Calculated properties

| Compound | Space group | Functional | Enthalpy of formation [eV atom⁻¹] |
|---|---|---|---|
| hexagonal SnInCu6 | P-6m2 | PBEsol | 0.0 |